At the HSE06 level, a (010)-oriented surface of Na2CrF4 (sodium chromium fluoride) [P21/c, #14] (9.4-Å-thick slab) shows a net magnetic moment μ of 0.57 Bohr magnetons per atom.
According to r²SCAN+D3(BJ), Ga4Se3S [Pmc21, #26] has a calculated energy band gap of 1.55 eV.
According to r2SCAN, Cr substituting for V in VSnS2Se2 [P-3m1] (1 in 4) has an average DOS within approximately ±0.4 eV of the Fermi level of 0.303 states/eV per atom, a spin polarization P close to the Fermi level of 72.01 %, a cell spin magnetic moment of 5.313 μ_B and a maximum local spin moment of 2.909 μ_B.
According to r²SCAN+D4, a neutral V_O center (site 1 of 4) in GaLiAs2O7 [C2, #5] (relative to the pure elements, supercell of 33 atoms) has a defect formation enthalpy ΔHf of 2.83 eV.
At the HSE12 level, a (11-20)-oriented surface of InGaTe (indium gallium telluride) [P3m1, #156] (4.2-Å-thick slab) (remark: doubtful: this k-mesh is coarse for a metal) shows a conduction band minimum below the vacuum level of 3.67 eV.
At the PBEsol level, a (101)-oriented surface of ScAgTe2 (scandium silver telluride) [P-421m, #113] (15.1-Å-thick slab) shows a conduction band minimum below the vacuum level of 4.35 eV.
According to r²SCAN+rVV10, Y substituting for Ba (18-fold site) in Ba3Ir4Ge16 [Fmmm] (1 in 6) has a substitution energy E_sub of 0.75 eV.
At the HSE06 level, a (110)-oriented surface of Fe-Rh-Co-Ga compound FeRhCoGa [F-43m, #216] (4.1-Å-thick slab) (remark: doubtful) shows a spin polarization P close to the Fermi level of 11.69 %.
According to r2SCAN, a (10-10)-oriented surface of TiRhAs (titanium rhodium arsenide) [P-62m, #189] (22.3-Å-thick slab) has a work function φ of 3.90 eV.
According to r²SCAN+SOC, a La_Sr center in Ba-Sr-Ca compound BaSr4Ca4 [I4/mmm, #139] (on 1 of 12 sublattice sites) (remark: doubtful: it includes the strain energy of another functional's geometry) has a substitution energy E_sub of 0.52 eV.
At the HSE06 level, a (100)-oriented surface of SrFeB (strontium iron boride) [P4/nmm, #129] (9.2-Å-thick slab) (remark: doubtful) shows a work function φ of 2.83 eV.
According to BLYP, a (11-20)-oriented surface of Ba-Mg-Ag-Ga compound BaMg2Ag2Ga2 [R-3m, #166] (11.3-Å-thick slab) has a calculated energy band gap of 0.00 eV.
According to r²SCAN+rVV10, a (110)-oriented surface of Ti-Nb-Ru compound Ti3NbRu4 [P4/mmm, #123] (10.8-Å-thick slab) has a work function φ of 4.63 eV.
At the r2SCAN level, a neutral V_Mn center (site 2 of 2) in Mn3Ge (manganese germanide) [I4/mmm, #139] (in the manganese-rich limit, using a cell of 32 atoms) (remark: doubtful) shows a defect formation enthalpy ΔHf of 1.09 eV.
According to PBEsol, a (11-20)-oriented surface of Co-Pt compound CoPt [R3m, #160] (5.3-Å-thick slab) has a surface energy per unit area of 2.33 J/m^2.
According to r2SCAN, the La-In compound La2In [Pnma, #62] has an average DOS within approximately ±0.4 eV of the Fermi level of 1.071 states/eV per atom.